{"formula": "free-standing (-111) slab of monoclinic (P21/c) Hf0.5Zr0.5O2 with 6 cation layers", "case": "Hf and Zr in alternate planes, with 2 H2O taken up on each face, doped with 1 Sr for Hf and 1 O vacancy per 44 Å² cell, dopants in the outermost cation layer at the face with the higher vacuum level before doping", "xc": "r²SCAN+rVV10", "remark": "not checked against measurements", "solution energy (taking up rock-salt SrO and giving off monoclinic HfO2) [eV per Sr]": -0.573}